* tetragonal Hf₄CuGe (I422): DFT-r2SCAN mean Bader effective charge QB of Hf 0.77 e, mean Bader effective charge QB of Cu -1.33 e, mean Bader effective charge QB of Ge -1.74 e
* hexagonal Hf₅ZnBi₃ (P6₃/mcm): DFT-r2SCAN N_5d(EF) of Hf in states/(eV·Hf atom) 0.56, N_3d(EF) of Zn in states/(eV·Zn atom) 0.014, N_6s(EF) of Bi in states/(eV·Bi atom) 0.015, N_6p(EF) of Bi in states/(eV·Bi atom) 0.075
* orthorhombic Y₂Ga₃Si (Pmm2): DFT-r2SCAN atomic volume 20.2 Å3/atom
* tetragonal SrMgZnGa₂ (I-4m2): DFT-r2SCAN volume-normalized absorption cross section of a small nanosphere in water (400–700 nm) 17 μm²/μm³, volume-normalized absorption cross section of a small nanosphere in water (700–1350 nm) 8.3 μm²/μm³
* hexagonal Hf₅In₃P (P6₃/mcm): DFT-r2SCAN reflectance at 450 nm 46 %, reflectance at 550 nm 49 %, reflectance at 633 nm 52 %, reflectance at 650 nm 52 %
* tetragonal TiV₅Ga₂ (P-4m2): DFT-r2SCAN volume-normalized absorption cross section of a small nanosphere in water (400–700 nm) 12 μm²/μm³, volume-normalized absorption cross section of a small nanosphere in water (700–1350 nm) 4.4 μm²/μm³
* Sr2AuF6 (Cmce): DFT-r2SCAN G 26.9 GPa, Young's modulus of elasticity 71.5 GPa, Poisson's coefficient ν 0.33, mass density 5.60 g/cm3, K 69.1 GPa, universal anisotropy index A^U 0.06
* hexagonal GST124: r²SCAN+rVV10 VB1–VB2 splitting 0.70 eV
* orthorhombic V₁₂FeCo₃ (Pmmm): DFT-r2SCAN atomic volume 12.3 Å3/atom
* monoclinic Hf₄Pd₃Pt (Pm): DFT-r2SCAN plasma frequency 2.93 eV, root-mean-square Fermi velocity 3.07 ×10⁵ m/s, ρ0 × λ 19.0 ×10⁻¹⁶ Ω m², ħω_p,min 2.85 eV, largest principal value of ωp 2.96 eV, product of resistivity and electron mean free path along the most favourable axis 18.8 ×10⁻¹⁶ Ω m²
* Cs5OCl2F (Cmc21): DFT-HSE06 calculated electronic band gap 2.85 eV
* trigonal K₃AgCo₂Br₈ (P-3m1): DFT-HSE06 maximum magnitude of the atomic-sphere moment μ(Co) 2.58 μB
* orthorhombic Y₆CoBi₂ (Imm2): r²SCAN+rVV10 formation energy from the elements -0.56 eV atom⁻¹
* monoclinic Sn₅Se₄ (P2₁/c): r²SCAN+rVV10 B/G ratio 2.57, longitudinal sound velocity 2.68 km/s, transverse sound velocity 1.36 km/s, Debye sound velocity vD 1.52 km/s, Debye characteristic temperature 148 K, minimum lattice thermal conductivity κ_min 0.32 W/m-K
* tetragonal MnNi₄Zn₅ (P4/mmm): DFT-r2SCAN magnetic moment 0.00 μ_B/atom
* Nd5Ge3C (P63/mcm): DFT-r2SCAN unscreened Drude ħω_p 1.63 eV, lowest bare plasma energy over all polarisations 0.98 eV, ħω of the lowest plasmon 14.01 eV, solar absorptance of an opaque sample 54 %, VLT (10 nm film) 30 %, width of the hyperbolic region 0.00 eV